Calculated properties

Calculations on a (203) slab of NaSr<sub>4</sub>GaAs<sub>2</sub>Te<sub>3</sub> (space group P2<sub>1</sub>/c) with r²SCAN yield an ionization potential of 4.10 eV.